DFT results

Within optB88-vdW//rev-vdW-DF2, an acac overlayer on the (0001) face of ruthenium (1.59 nm² cell, acac: acetylacetonate) (remark: not checked against measurements; a forced packing, past saturation) is found to have an average formation energy per adsorbate at a coverage of 5.0 nm⁻², relative to gas-phase CH4, H2O and H2 of 4.76 eV. Within LAK on r²SCAN geometries, an O atom (neighbours Ga at 1.81 Å (which has 4 O), Ga at 1.83 Å (4 O), In at 2.41 Å (5 O); 3.91 Å from the defect) at an O vacancy holding two H (charge 0; as two H on metals; the missing O was bonded to 2 In, 1 Ga and 1 Zn; nearest metals In at 1.8 Å, Ga at 2.1 Å, Zn at 2.4 Å, In at 2.4 Å and In at 3.4 Å) in a-InGaZnO (In:Ga:Zn = 2:3:1) (remark: such values missed their lab check; a learned potential made the glass) is found to have a ¹⁷O C_Q of 4.43 MHz and an asymmetry parameter of the nuclear quadrupole interaction of 0.65.